| Compound | System | Theory | Remark | k_B T² d ln k/dT for the reaction from the adsorbed state at 250 °C [eV] | log10 k_fwd (k_fwd in s⁻¹, adsorbed reactant) at 250 °C | Decadic logarithm of the reverse reaction rate constant, k in s⁻¹, at 250 °C | log10 of the reaction probability per impingement at T = 250 °C |
|---|---|---|---|---|---|---|---|
| amorphous SiO2 with 4.1 OH/nm² | reaction O-H* + Hf(NMe2)4 → O-Hf(NMe2)3* + HNMe2 (Hf(NMe2)4 = tetrakis(dimethylamido)hafnium) at a full inhibitor layer of dichlorodimethylsilane (bound by SiMe2Cl2 + H* → SiC2H6Cl* + HCl; 2.8 per nm²), less one molecule per cell,, supercell area 1.45 nm², p_gas = 10 Pa | transition-state theory on optB88-vdW//r²SCAN+rVV10 | not checked against measurements; from a constrained structure, not a true saddle; one patch of a glass that a learned potential made; the slab has a lower form; with estimated vibrations | 0.10 | 8.9 | 2.5 | -0.8 |